{"formula": "bare alpha-Al2O3 (0001)", "case": "surface Al atom (bonded to 3 O, and to O of the adsorbate; 0.5 Å above the adsorbate-free surface's top heavy atom) beside reacted acetic acid (split into C2H3O2 (on Al) and H (on O)), surface coverage 0.73 nm⁻²", "xc": "r2SCAN on r2SCAN+rVV10 geometries", "remark": "other products may be lower", "Bader charge of Al (ground state) [e]": 2.49, "Bader charge of Al (with the core hole, counting its charge) [e]": 2.99}